optB86b-vdW on r2SCAN geometries run on cubic IrAl (Pm-3m, #221), Fe diffusion via vacancies, occupying the Ir lattice site, associated with a missing Ir atom finished: magnetic moment of Fe (at the transition state) = 0 μB
optB86b-vdW on r2SCAN geometries run on Ti2N (P42/mnm), Fe migration by the vacancy mechanism, on Ti's site, paired with a vacancy of Ti finished: magnetic moment of Fe (at the transition state) = 1.22 μB